rev-vdW-DF2 predicts that an EtCp overlayer on the (110) face of molybdenum (slab area 1.12 × 10⁻¹⁴ cm² per cell) (remark: at best metastable in rev-vdW-DF2; a forced packing, past saturation) has a work function (4.5 per nm²) of 3.42 eV and a mean Bader charge per adsorbate (4.5 per nm²) of -0.89 e.